Compound	Space group	Case	Theory	Remark	Result	experiment
intermetallic Ni₃Au₃Sn₂	Pm, no. 6	-	PET-OMat-S (machine-learned potential)	-	formation energy -0.05 eV/atom	-
barium strontium hafnium oxide (BaSrHf₂O₆)	P4/mmm, no. 123	+2% uniaxial strain along [110], other dimensions held	RPBE	-	energy relative to the unstrained cell 4.446 meV/atom; uniaxial stress, positive in tension 5.163 GPa	-
alpha-GeSe	Pnma, no. 62	+2% biaxial strain in the (100) plane	DFT (LDA)	-	energy relative to the unstrained cell 5.722 meV/atom; mean in-plane stress, positive in tension 2.054 GPa	-
magnesium zirconium oxide (MgZrO₃)	Pm-3m, no. 221	-	revPBE	-	electron effective mass 0.25 m_e	-
WZ GaAs	-	-	GW (G₀W₀@PBE)	-	theoretical band gap 0.92 eV	GaAs (zincblende, F-43m): band gap 1.43 eV
InGaNSb	Pmm2	-	DFT (PBE)	-	bulk modulus 66 GPa	-
In₃Ga₃Se₄Te₂	-	2D sheet	DFT (r2SCAN)	-	electron affinity 4.18 eV	-
ScIn2N3	Cmc21	+1% uniaxial strain along [001], other dimensions held	hybrid DFT (HSE06)	-	theoretical smallest direct gap 2.665 eV	-
Mg₃Zn₄S₃Se₄	Imm2, no. 44	-1.5% biaxial strain in the (001) plane	SevenNet-l3i5 (machine-learned potential)	-	volume 23.2 Å³/atom	-
chromium nickel oxide (Cr₃NiO₆)	R3, no. 146	on the lattice of Ti3NiO6	DFT (LDA)	doubtful	magnetic moment 0.86 μB/atom	-
barium strontium titanium oxide (BaSr₂Ti₃O₉)	P-3m1, no. 164	-	DFT (PBEsol)	-	theoretical band gap 1.71 eV	-
strontium titanium tin oxide (Sr₂TiSnO₆)	Pmm2, no. 25	at 7.5 GPa	DFT (LDA)	doubtful	hole mass (harmonic mean over directions) 1.038 m_e	-
WPF	P-6m2, no. 187	at 2 GPa	PBE+D3(BJ)	-	volume 14.3 Å³/atom	-
InBAsSb	R3m, no. 160	-	PET-OMat-S (machine-learned potential)	without LO-TO splitting	highest zone-center phonon 656 cm-1	-
Al₂PAs	P3m1, no. 156	+3% biaxial strain in the (0001) plane	MACE-MPA-0 (machine-learned potential)	-	lowest optical phonon at the zone centre (negative if imaginary) 99.39 cm⁻¹	-
hafnium zirconium tantalum silicide (HfZrTa₂Si₄)	Pm, no. 6	-	DFT (LDA)	-	theoretical band gap 0.00 eV	-